1. Sn7Ge6PbSi2 [Pm]: HISS atomic volume 28.0 A^3/atom
2. Ir4Cu [I4/m]: r²SCAN atomic volume 13.8 A^3/atom
3. Fr₆H₂BrCl₃ [Cm], biaxial ε∥ = -3%, (100) plane: r²SCAN atomic volume 41.9 A^3/atom
4. HfSnS₂ [R3̄m]: r²SCAN atomic volume 23.8 A^3/atom